With r2SCAN+rVV10 with HSE06 band edges, we obtain for P-3m1 TiS2(0001) on I4/mmm SnF4(001) a barrier height for holes going from TiS2 to SnF4 of 5.48 eV and a barrier height for electrons going from SnF4 to TiS2 of 0.551 eV.
Calculations on the LiAlGe(110) [F-43m]/InAs(110) [F-43m] interface with r2SCAN+rVV10 with HSE06 band edges yield a barrier height for holes going from LiAlGe to InAs of 0.709 eV and a barrier height for electrons going from InAs to LiAlGe of 0.743 eV.